DFT results

## initially bare NiSi(010), in the setting Pnma, whose b is the shortest axis, after adsorbing 28.3 H per nm², 1.13 nm² cell
r2SCAN+rVV10 results
remark: a rebuilt layer, which a real surface needn't reach; from a provisional projection; the starting surface has a lower form
pre-modification mean ICOHP of intact back-bonds to Ni and Si at surface Si sites that receive 1 added H: -2.22 eV
average ICOHP of intact back bonds to Ni and Si after modification, for surface Si bonded to 1 added H: -2.07 eV